DFT results

Q: What does r2SCAN give for Cu3Au-type Mg₃In(100) surface (terminated by MgIn over 2 Mg and, on the other side, terminated by 2 Mg over MgIn)?
A: The mean surface excess energy per unit area is 0.80 J/m^2 and the mean tensile surface stress averaged over in-plane directions is 0.9 N/m.

Task: estimate the r²SCAN+rVV10 with HSE06 band edges result for H at an interstitial site (Hᵢ) in CsTeSe₃ in P2₁/c (growth conditions giving the lowest defect formation energy) (remark: further charges may be stable).
Answer: formation energy E_f of the defect with charge +1 for a Fermi level at the top of the valence band 1.09 eV and formation energy E_f of the defect with charge -1 for a Fermi level at the top of the valence band 1.72 eV

Task: estimate the r²SCAN with HSE06 band edges result for substitutional As on the Al site (AsAl) in AlN.
Answer: number of unpaired spins in charge state +2 0.00, number of unpaired spins in charge state 0 0.00, number of unpaired spins in charge state -1 1 and number of unpaired spins in charge state -2 0.00

Q: What does r²SCAN with HSE06 band edges give for Si on B's site in LaSiBO5 in P31 (in the growth that favours it most)?
A: The formation energy E_f of the defect with charge +1 for a Fermi level at the top of the valence band is -3.12 eV, the formation energy E_f of the defect with charge 0 for a Fermi level at the top of the valence band is 2.24 eV and the formation energy E_f of the defect with charge -1 for a Fermi level at the top of the valence band is 7.07 eV.